First-principles data

[DFT-LDA] Cs4AuBr3 [Cmmm, no. 65]: energy of formation = -1.55 eV/atom
[DFT-LDA] CoAgSn4 [P4/mmm]: energy of formation = -0.07 eV/atom